Within r2SCAN meta-GGA, Zr3Au2Al7 (No. 166) is found to have an average QTAIM charge of Zr of 1.20 e, an average QTAIM charge of Au of -2.41 e and an average QTAIM charge of Al of 0.17 e.